First-principles data

formula  symmetry  case  functional  remark  principal ¹³⁹La hyperfine value (smallest in size) [MHz]  principal ¹³⁹La hyperfine value (middle in size) [MHz]  principal ¹³⁹La hyperfine value (largest in size) [MHz]
hexagonal La<sub>2</sub>O<sub>3</sub>  P-3m1, No. 164  (Al<sub>La</sub>–V<sub>O</sub>) defect complex, charge -2, spin 1, on the O site with 4 La at a mean 2.39 Å, about C1 symmetry, nucleus: La with 7 O at 2.32 to 2.73 Å, 6.76 Å from the atom with the most spin  DFT-HSE06  hardly checked against measurements for such a metal; the ground state is unsure; probably depends on the cell's size; the orbital term is left out, and may be large; the isotropic part lacks core polarization  15.4  16.2  16.4